With r2SCAN, we obtain for kappa-Ga$_{2}$O$_{3}$ a hole effective mass along [001] of 4.5 m_0, a hole mass along the a-axis of 18 m_0 and a b-axis hole mass m$_{h}$,b of 29 m_0.
Calculations on RbBaTaS$_{4}$ [Pnma, orthorhombic] with r2SCAN+rVV10 yield a hole effective mass along [001] of 0.74 m_0, a b-axis hole mass m$_{h}$,b of 0.75 m_0 and a hole mass along the a-axis of 6.4 m_0.
Calculations on RbPbRhCl$_{6}$ [P312, trigonal] with r2SCAN+rVV10 yield a hole eff. mass (ab plane) of 6.9 m_0 and a hole effective mass along [001] of 3.2 m_0.
Calculations on Li$_{2}$NiMn$_{2}$O$_{6}$ [Cmce, orthorhombic] with r2SCAN+U yield a hole mass along the a-axis of 3.2 m_0 and a b-axis hole mass m$_{h}$,b of 4.2 m_0.
Calculations on KYbP$_{2}$O$_{7}$ [P2$_{1}$/c, monoclinic] with r2SCAN yield a b-axis hole mass m$_{h}$,b of 8.2 m_0, a hole effective mass m$_{h}$* at 6° from [001] of 20 m_0 and a valence-band hole effective mass at an angle of 6° to the reciprocal axis a* of 21 m_0.
With r2SCAN, we obtain for Na3PbIn3O8 [R-3m] a hole eff. mass (ab plane) of 2.9 m_0 and a hole effective mass along [001] of 7.9 m_0.
Calculations on K$_{2}$Li$_{2}$SiO$_{4}$ [P$\bar{1}$, triclinic] with r2SCAN yield an effective hole mass 5° away from the [11$\bar{1}$] direction of 1.9 m_0 and an effective hole mass 21° away from the [101] direction of 6.6 m_0.
Calculations on LiIO$_{4}$ [P2$_{1}$/c, monoclinic] with r2SCAN yield a hole effective mass m$_{h}$* at 9° from [001] of 4.0 m_0, a b-axis hole mass m$_{h}$,b of 6.7 m_0 and a valence-band hole effective mass at an angle of 9° to the reciprocal axis a* of 17 m_0.
With r2SCAN, we obtain for Ba$_{2}$SeO$_{5}$ [I4mm, tetragonal] a hole eff. mass (ab plane) of 4.3 m_0 and a hole effective mass along [001] of 25 m_0.
Calculations on BiAsS$_{3}$ [Pnma, orthorhombic] with r2SCAN+rVV10 yield a hole effective mass along [001] of 0.37 m_0, a b-axis hole mass m$_{h}$,b of 0.58 m_0 and a hole mass along the a-axis of 0.93 m_0.
With r2SCAN+rVV10, we obtain for Na3Pr2HoSe6 [C2/m] a hole effective mass m$_{h}$* normal to the (001) plane of 0.84 m_0, a b-axis hole mass m$_{h}$,b of 1.3 m_0 and a hole mass along the a-axis of 1.3 m_0.
Calculations on C$_{10}$H$_{7}$FN$_{2}$O$_{2}$ [P2$_{1}$, monoclinic] with r2SCAN+rVV10 yield a hole mass along the a-axis of 18 m_0 and a b-axis hole mass m$_{h}$,b of 20 m_0.